Computed values

We ran SevenNet-0 (machine-learned potential) on the (010) surface of Y5ZrN6 [C2/m] (15.3 Å film) and found that its surface energy is 1.5 J/m2.

We ran DFT (LDA) on a (010)-oriented surface of InGa3N2As2 [Cm] (5.4 Å film) (remark: doubtful: it includes the strain energy of another functional's geometry) and found that its surface energy is 0.4 J/m2.

When the (100) surface of inverse trirutile Cr2WO6 [P42/mnm] (4.6 Å film) is calculated with hybrid DFT (HSE06) (remark: not the ground state), the surface energy is 1.3 J/m2.

We ran DFT-PBEsol on a (001)-oriented surface of V-W-Mo compound V7W2Mo2 [C2/m] (17.1 Å film) and found that its surface energy is 3.2 J/m2.

We ran r2SCAN+D3(BJ) on a (010)-oriented surface of Cu-Zn-Al compound Cu4ZnAl [C2/m] (7.0 Å film) and found that its surface energy is 2.1 J/m2.

When the (10-10) surface of WCr2 [P63/mmc] (4.1 Å film) is calculated with PET-OMat-S (machine-learned potential), the surface energy is 3.3 J/m2.

We ran DFT-PBEsol on a (10-10)-oriented surface of niobium vanadium carbide Nb4V2C3 [P31m] (9.1 Å film) and found that its surface energy is 3.3 J/m2.

We ran DFT-PBEsol on the (100) surface of Nb2WMo4 [Fmm2] (7.9 Å film) and found that its surface energy is 3.5 J/m2.

We ran DFT (r2SCAN) on the (110) surface of TaWGe2Si2 [P4/mmm] (11.6 Å film) and found that its surface energy is 2.1 J/m2.

We ran r2SCAN+rVV10+SOC on a (010)-oriented surface of hafnium palladium silicide HfPdSi2 [Pmc21] (7.0 Å film) (remark: doubtful: it includes the strain energy of another functional's geometry) and found that its surface energy is 2.8 J/m2.

When a (001)-oriented surface of barium gold selenide Ba2AuSe [Pmmn] (9.4 Å film) is calculated with DFT-PBEsol, the surface energy is 0.6 J/m2.

When the (100) surface of HfAu4Ga [Cmmm] (7.3 Å film) is calculated with DFT-PBEsol, the surface energy is 1.2 J/m2.

We ran DFT-PBEsol on a (101)-oriented surface of hafnium nickel silicide Hf4NiSi [P4/mcc] (8.0 Å film) and found that its surface energy is 2.2 J/m2.

When a (001)-oriented surface of wolframite InTaO4 (5.2 Å film) is calculated with MACE-MPA-0+D3(BJ) (machine-learned potential), the surface energy is 1.4 J/m2.

When the (110) surface of Sc4ZrRh5 [P4/mmm] (9.1 Å film) is calculated with PET-OMat-S (machine-learned potential), the surface energy is 1.5 J/m2.

We ran PET-OMat-S (machine-learned potential) on the (100) surface of Hf6FeNi [I4/mmm] (8.9 Å film) and found that its surface energy is 1.5 J/m2.

When a (101)-oriented surface of Pt-Au compound PtAu [P4/nmm] (10.6 Å film) is calculated with DFT-PBEsol, the surface energy is 1.5 J/m2.

When a (010)-oriented surface of Cu2ZnSiO4 [C2/m] (4.2 Å film) is calculated with SevenNet-0+D3(BJ) (machine-learned potential), the surface energy is 1.2 J/m2.

We ran DFT-PBEsol on a (010)-oriented surface of La-Ir-Pd compound La2IrPd [Amm2] (3.9 Å film) and found that its surface energy is 1.0 J/m2.

When the (11-20) surface of Nb4B2SnGe [P-6m2] (8.2 Å film) is calculated with HISS (remark: doubtful: it includes the strain energy of another functional's geometry), the surface energy is 2.7 J/m2.

We ran r2SCAN+SOC on a (110)-oriented surface of Nb-V-Mo compound NbVMo2 [Fm-3m] (8.8 Å film) (remark: doubtful: it includes the strain energy of another functional's geometry) and found that its surface energy is 2.8 J/m2.

We ran r2SCAN+rVV10 on a (001)-oriented surface of Ba-Pd-Au compound Ba4PdAu [C2/c] (12.7 Å film) and found that its surface energy is 0.4 J/m2.

We ran DFT (r2SCAN) on a (10-10)-oriented surface of Fe6Ge2P [P-62m] (16.4 Å film) and found that its surface energy is 1.5 J/m2.

We ran hybrid DFT (HSE06) on the (101) surface of La3W2N6 [I4/mmm] (11.7 Å film) (remark: doubtful: it includes the strain energy of another functional's geometry) and found that its surface energy is 1.2 J/m2.

When a (10-10)-oriented surface of Zr-Ru-Rh compound Zr3RuRh2 [P-3m1] (15.9 Å film) is calculated with PET-OMAD-S (machine-learned potential), the surface energy is 1.7 J/m2.

We ran SG4 on a (100)-oriented surface of beta-KBH4 (7.0 Å film) and found that its surface energy is 0.2 J/m2.

When a (100)-oriented surface of lutetium silver telluride LuAgTe2 [P-421m] (10.3 Å film) is calculated with DFT (r2SCAN), the surface energy is 0.5 J/m2.

We ran DFT-PBEsol on the (101) surface of AgSn4 [P4/nbm] (8.8 Å film) and found that its surface energy is 0.5 J/m2.

When a (110)-oriented surface of V-Ru-Co compound V4Ru3Co [P4/mmm] (8.4 Å film) is calculated with MACE-MPA-0 (machine-learned potential), the surface energy is 2.0 J/m2.

When a (110)-oriented surface of cubic BAs (11.8 Å film) is calculated with PET-OMAD-S (machine-learned potential), the surface energy is 1.6 J/m2.

We ran DFT-PBEsol on a (100)-oriented surface of Sc-Pd-Ga compound Sc2Pd2Ga [Immm] (4.3 Å film) and found that its surface energy is 1.6 J/m2.

We ran hybrid DFT (HSE06) on a (110)-oriented surface of Ca-Au-In compound Ca4Au5In [P4/mmm] (7.6 Å film) (remark: doubtful: it includes the strain energy of another functional's geometry) and found that its surface energy is 0.6 J/m2.